With r2SCAN+rVV10, we obtain for a single Pd adatom on free-standing graphene with a divacancy whose reconstruction gives three five-membered and three seven-membered rings (adatom at its binding site) (remark: the spin state depends on the k-mesh) a Hirshfeld atomic spin moment, Pd of 0.00 μB and a net spin magnetization of 0 μB.